Calculated properties

[DFT-HSE06] V₂IrC, film, in (11-20) orientation,, film thickness ~7 Å, plane indexed on the ordered lattice, Ru replacing the outermost Ir atoms: calculated band-gap energy = 0.00 eV
[DFT-PBEsol] HoCuAs₂(100) surface in P4/nmm, thickness t = 3.9 Å: calculated band-gap energy = 0.00 eV
[HISS] SrRh₂Zn, film, in (11-20) orientation,, film thickness ~11 Å, plane indexed on the ordered lattice, Ir replacing the outermost Rh atoms: calculated band-gap energy = 0.00 eV
[DFT-HSE06] Sc₅IrPt₄ in P4/mmm: calculated band-gap energy = 0.00 eV
[DFT-PBEsol] Sr₂Pd₂Ga in Immm: calculated band-gap energy = 0.00 eV
[DFT-PBEsol] Sc₂Te, film, in (100) orientation,, thickness of about 8 Å, with substitution of the outermost Sc by Al: calculated band-gap energy = 0.00 eV
[DFT-HSE06] ordered Rb₀.₅Na₀.₅HgBr₃ in R-3: calculated band-gap energy = 3.30 eV
[DFT-HSE06] SrCuAs in P6₃/mmc: calculated band-gap energy = 0.53 eV